Calculated properties

compound; space group; case; theory; remark; result
Al₂C₃Nb₂Ti₃; R3̄m, rhombohedral; neutral Ti vacancy (V_Ti) (6-fold site), 40-atom cell; v2-sregTM; -; N(E) within ~0.4 eV of E_F 0.334 states/eV per atom
C₇GeSi₇W; Cm, monoclinic; middle pair; hybrid DFT (HSE06); -; N(E) within ~0.4 eV of E_F 0.149 states/eV per atom
In₂NTi₆; Fm3̄m, cubic; -; DFT (PBEsol); -; formation energy from the elements -0.61 eV atom⁻¹
Ge₂PdYZn; I4̄m2, tetragonal; Si on the Ge site (Si_Ge), 1 in 10; HSE12s; -; N(E) within ~0.4 eV of E_F 0.180 states/eV per atom
CoSiTa; F4̄3m, cubic; Mo on the Ta site (Mo_Ta), 1 in 8; DFT (LDA); doubtful: it includes the strain energy of another functional's geometry; substitution energy 1.43 eV
Br₃CdCl₃RbSb; P1, triclinic; -; DFT (r2SCAN); -; bulk elastic modulus 13 GPa
AuCl₄K; P2₁/c, monoclinic; (001) face, 12.0 Å film; HSE03; doubtful: it includes the strain energy of another functional's geometry; E_surf 0.09 J/m^2
Al₂GaInSb₄; Amm2, orthorhombic; -; hybrid DFT (HSE06); -; "calculated largest energy gap near the Fermi level 1.064 eV; calculated HOMO-LUMO gap 1.064 eV"
AlIrTa; P6̄2m, hexagonal; (101̄0) face, 6.4 Å film; DFT (r2SCAN); -; calculated energy gap 0.00 eV
Ge₃Ti₄W; I4/mcm, tetragonal; (101) face, 9.0 Å film; r²SCAN+SOC; -; N(E) within ~0.2 eV of E_F 0.865 states/eV per atom
BiSb5SeTe8; Cm; sheet, 2 layers; HSE06+D3; -; "mean nearest-neighbour distance 2.960 Å; vertical height h between the lowest and highest atoms 17.82 Å; average spacing between adjacent layers 10.37 Å"
FeGaSnZr₆; P6̄, hexagonal; -; DFT (r2SCAN); doubtful: the average over energy may be far from the value at the Fermi level itself, and can even change the other way; N(E) within ~0.4 eV of E_F 0.980 states/eV per atom
Pb₄Se₅Sn; C2/m, monoclinic; (100) face, 12.4 Å film; r²SCAN+SOC; doubtful: it includes the strain energy of another functional's geometry; E_surf 0.32 J/m^2
α-NiMoO4; C2/m; In substituting for Ni (site 2 of 2), 1 in 4; PBEsol+DMFT; -; "largest persistent d-electron local moment in the paramagnet 1.861 Bohr magnetons; largest unscreened (instantaneous) d-shell local moment 1.909 Bohr magnetons"
CuTe₂Zr₆; P6̄2m, hexagonal; (101̄0) face, 19.7 Å film; optB88-vdW; -; N(E) within ~0.2 eV of E_F 1.000 states/eV per atom
GeO₈SiZr₂; I4̄m2, tetragonal; -; SOGGA; -; "elastic tensor component C33 450.4 GPa; elastic tensor component C44 91.46 GPa; polycrystalline Poisson's ratio ν (Hill average) 0.312; longitudinal wave velocity of the polycrystalline aggregate 8.178 km s⁻¹; polycrystalline transverse sound velocity 4.276 km s⁻¹; elastic Debye temperature θ_D 634.9 K"